DFT results

1. FeTe<sub>2</sub> (space group P6<sub>3</sub>/mmc): SevenNet-0 (machine-learned potential) (remark: doubtful: it includes the strain energy of another functional's geometry) ΔE relative to Pnnm 146.1 meV atom⁻¹
2. CoTe<sub>2</sub> (space group P6<sub>3</sub>/mmc): DFT (r2SCAN) (remark: doubtful: it includes the strain energy of another functional's geometry) ΔE relative to Pnnm 123.7 meV atom⁻¹
3. PtGe<sub>2</sub> (space group I4/mmm): AM05 (remark: doubtful: it includes the strain energy of another functional's geometry) ΔE relative to Pnnm 362.1 meV atom⁻¹
4. InS (space group Pnma): WC (remark: doubtful: it includes the strain energy of another functional's geometry) ΔE relative to Pnnm 91.44 meV atom⁻¹
5. FeSb<sub>2</sub> (space group I4/mcm): DFT (LDA) (remark: not the ground state; doubtful: it includes the strain energy of another functional's geometry) ΔE relative to Pnnm 224.5 meV atom⁻¹
6. rutile-type CaBr2 (space group P42/mnm): LDA (VWN) (remark: doubtful: it includes the strain energy of another functional's geometry) ΔE relative to Pnnm 7.32 meV atom⁻¹